Sc₃GeS₂(001) surface in Immm, #71, 16.7-Å-thick slab | GGA-PBEsol | DOS near EF (about ±0.2 eV) 0.351 states/eV per atom
NiPtCo₂Fe₂(101̄0) surface in P3̄m1, #164, 14.0-Å-thick slab | HSE (remark: doubtful: the cells may be in different spin or electronic states, so their differences needn't come from the stated change) | DOS near EF (about ±0.2 eV) 0.185 states/eV per atom | degree of spin polarisation around EF 41.73 %
Sn₃RhLa(100) surface in I4mm, #107, 9.5-Å-thick slab | GGA-PBEsol | DOS near EF (about ±0.2 eV) 0.489 states/eV per atom
YB₂C₂ in I4/mcm, #140 | r²SCAN | DOS near EF (about ±0.2 eV) 0.159 states/eV per atom